First-principles data

Ge1 Pd2 Si1 (space group Pmc21) / DFT (PBE) (remark: doubtful: it includes the strain energy of another functional's geometry) / energy of formation -0.47 eV per atom
S2 Se1 Ti2 (space group P-3m1) / PBE+D3(BJ) / energy of formation -0.98 eV per atom